Calculated properties

Calculations on MoSiTa [No. 46] with LDA (VWN) yield an average DOS within approximately ±0.2 eV of the Fermi level of 0.800 states/eV per atom.
Calculations on AuMnO2 [No. 12] with DFT (PBEsol) (remark: not the ground state) yield a minimum optical phonon frequency ω_min at the Γ point (imaginary modes negative) of 98.96 cm⁻¹.
Calculations on CoNiPt4 [No. 123] (ε_[100] = +1.5%, uniaxial) with EAM (force field) (remark: without LO-TO splitting) yield a highest-frequency Γ mode without LO–TO splitting of 236 cm⁻¹.
With DFT (PBEsol), we obtain for Cd2CuMgSe4 [No. 121] an average DOS within approximately ±0.4 eV of the Fermi level of 0.578 states/eV per atom, a polycrystalline shear modulus in the Voigt-Reuss-Hill approximation of 11.12 GPa, a Hill-averaged Young's modulus of 31.27 GPa, an elastic stiffness coefficient c11 of 64.04 GPa, an elastic stiffness coefficient c12 of 50.89 GPa and an elastic stiffness coefficient c13 of 51.20 GPa.
Calculations on Cs2SrCaBr6 [Fm-3m] with DFT (r2SCAN) yield a formation energy of -2.38 eV atom⁻¹.
Calculations on NiAu4In [P4/mmm] (on the lattice of NiAu4Ag) with DFT (r2SCAN) yield an average DOS within approximately ±0.2 eV of the Fermi level of 0.444 states/eV per atom.
With optB86b-vdW, we obtain for Au3Hf2Mg [No. 123] a cell volume per atom of 18.5 Å³/atom.
Calculations on spinel CdIn2O4 [Fd-3m] with hybrid DFT (HSE06) yield a calculated E_gap of 2.54 eV.